First-principles data

optB88-vdW gives BaNbMnSb2 [I-4m2] (on the lattice of BaNbMnAs2) a net magnetization of 0.35 Bohr magnetons per atom. DFT (PBEsol) gives Mn2CoNi [Pmmm] (pressure: 12 GPa) a net magnetization of 0.00 Bohr magnetons per atom. HSE06 hybrid DFT gives BaMnSb2 [I4/mmm] (+1% biaxial strain parallel to (001), zero out-of-plane strain) a net magnetization of 0.00 Bohr magnetons per atom. r2SCAN meta-GGA predicts that Mn5PtNi4 [P4/mmm] has a net magnetization of 2.34 Bohr magnetons per atom. DFT (PBE) predicts that Y6Fe16Al7 [Fm-3m] has a net magnetization of 0.86 Bohr magnetons per atom. DFT (PBE) predicts that Pd2MnNiO4 [C2/m] has a net magnetization of 0.55 Bohr magnetons per atom. r2SCAN meta-GGA predicts that Li2FeTe2 [P-4m2] (-1% (001) biaxial strain) (remark: not the ground state) has a net magnetization of 0.80 Bohr magnetons per atom. DFT (PBE) predicts that V3Ni2Si3 [Cmcm] has a net magnetization of 0.00 Bohr magnetons per atom.